cubic HfNiGe(110) slab (space group F-43m), t_film = 12.3 Å | vdW-DF3-opt2 | CBM depth below vacuum: 4.33 eV
orthorhombic V5Al(100) slab (space group Cmmm), t_film = 8.6 Å | PBEsol | electronic DOS in a window of about ±0.2 eV centered on the Fermi energy: 1.230 states/eV per atom
trigonal TlSbTeO6 (space group P312) | r2SCAN | computed band gap: 2.28 eV
Au2Cu4Sn3Bi3 (space group P3m1), neutral B interstitial, 36-atom cell, from the pure elements | MS-B86bl (remark: doubtful: it includes the strain energy of another functional's geometry) | formation enthalpy: 2.32 eV
tetragonal Co4NiSi10 (space group I4/mmm), substitutional Ir impurity at the Co site (Ir_Co) (site 2 of 2), doped with 25% iridium | LDA | electronic DOS in a window of about ±0.4 eV centered on the Fermi energy: 0.289 states/eV per atom
post-perovskite MgGeO3, substitutional Sr impurity at the Mg site (Sr_Mg), sublattice concentration 1/6 | HSE06 | substitution energy E_sub: 0.87 eV
trigonal NiCu3Al2 (space group P3m1), substitutional Si impurity at the Al site (Si_Al) (site 3 of 4), doped with 25% silicon | optB86b-vdW (remark: doubtful: the cells may be in different spin or electronic states, so their differences needn't come from the stated change) | electronic DOS in a window of about ±0.4 eV centered on the Fermi energy: 0.533 states/eV per atom | net magnetic moment of the simulation cell (spin only): 0.294 μB
2H-ScCuO2 (space group P63/mmc), substitutional W impurity at the Sc site (W_Sc), doped with 25% tungsten | TASK | computed HOMO-LUMO energy gap ΔEHL: 0.000 eV
orthorhombic Nb3W5Mo8 (space group Cmmm) | r2SCAN | electronic DOS in a window of about ±0.4 eV centered on the Fermi energy: 0.470 states/eV per atom
Pb5Se4Te (space group I4/mmm) | r2SCAN | lattice constant a: 4.428 Å | c-axis length: 31.23 Å
monoclinic Hg2ZnS2Se (space group Cm), substitutional Sb impurity at the S site (Sb_S) (site 4 of 4), sublattice concentration 1/12 | PET-OMat-S (machine-learned potential) | substitution energy E_sub: 1.63 eV
monoclinic Sc5S2(001) slab (space group C2/c), t_film = 9.3 Å | r²SCAN+D3(BJ)-ATM | WF: 3.38 eV
Rh4NiZnIn2 (space group P4/mmm), neutral In-on-Zn antisite, 32-atom cell, from the pure elements | r²SCAN+rVV10 | formation enthalpy: -0.05 eV
triclinic Co6PtNi2Al3 (space group P-1), substitutional Pd impurity at the Ni site (Pd_Ni), sublattice concentration 1/4 | MACE-MPA-0 (machine-learned potential) | substitution energy E_sub: -0.01 eV
Co2FeIn (space group Immm) | HSE06 | computed band gap: 0.00 eV
tetragonal La4Sc (space group I4/mmm) | PBEsol | formation energy per atom: 0.03 eV per atom
sudovikovite (PtSe2) | OFR2 | electronic DOS in a window of about ±0.4 eV centered on the Fermi energy: 0.236 states/eV per atom
orthorhombic Ti2VMo5N4 (space group Pmm2), neutral N interstitial (N_i), 24-atom supercell, referenced to the pure elements | PBEsol | formation enthalpy: -3.05 eV
CdHgZnSe3 (space group Cm) | r2SCAN | computed direct band gap: 0.568 eV
monoclinic ordered TlCl0.6Br0.4 (space group C2/m), substitutional O impurity at the Cl site (O_Cl) (6-fold site), doped with 16.7% oxygen | WC | net magnetic moment of the simulation cell (spin only): 1 μB | largest local magnetic moment (spin contribution): 0.396 μB
Ca4LuB3O10 (space group Cm), neutral B vacancy (site 2 of 2), 36-atom cell, from the pure elements | PBEsol | formation enthalpy: 8.78 eV
monoclinic Mg2HgZn3S6 (space group Cm), substitutional Sb impurity at the Zn site (Sb_Zn) (site 3 of 3), sublattice concentration 1/9 | evGW0@r²SCAN | computed HOMO-LUMO energy gap ΔEHL: 1.410 eV
hexagonal Y2RuIn3 (space group P63/mmc) | PET-MAD-S 1.6 (machine-learned potential) | lowest optical phonon frequency at Γ (imaginary shown as negative): 33.33 1/cm
rhombohedral NiGeO3(0001) slab (space group R-3), t_film = 4.5 Å | r²SCAN+rVV10 | ionization potential (IP): 5.67 eV
orthorhombic K2CuVSe4(100) slab (space group Fddd), t_film = 6.9 Å | r2SCAN (remark: doubtful: the run may have ended in a false, metastable or unconverged electronic or spin state) | net spin moment: 0.18 μB/atom
rhombohedral ZnV2O4 (space group R3m), neutral vanadium-on-Zn antisite (6-fold site), supercell of 28 atoms | r2SCAN (remark: doubtful: the run may have ended in a false, metastable or unconverged electronic or spin state) | largest local magnetic moment (spin contribution): 1.760 μB
tetragonal BaPd2P (space group I41/amd) | PBEsol | electronic DOS in a window of about ±0.4 eV centered on the Fermi energy: 0.403 states/eV per atom
rhombohedral VNi2Si3 (space group R3m), neutral Si-on-Ni antisite (Si_Ni) (next to 5 Si and 3 V), supercell of 24 atoms | HISS | electronic DOS in a window of about ±0.4 eV centered on the Fermi energy: 0.291 states/eV per atom
YSc2PtGa3Ge2 (space group Amm2), neutral Ge vacancy, 36-atom cell | r2SCAN | average outward relaxation of the first-neighbor shell around the defect: -0.102 Å | maximum host-atom displacement: 0.259 Å
CdZn2S3 (space group P63mc), Au substituting for Zn (site 2 of 2), 1 in 16 | vdW-DF2 (remark: doubtful: the moment doesn't fit the electron count, so bands are partly filled on this k-mesh) | computed maximum gap around the Fermi energy: 1.024 eV | computed HOMO-LUMO energy gap ΔEHL: 0.000 eV
rhombohedral La2PtAl6Si4(10-11) slab (space group R-3m), t_film = 3.6 Å | PBEsol (remark: doubtful) | electronic DOS in a window of about ±0.2 eV centered on the Fermi energy: 0.601 states/eV per atom
VWPd (space group P4/nmm) | GAM | computed band gap: 0.00 eV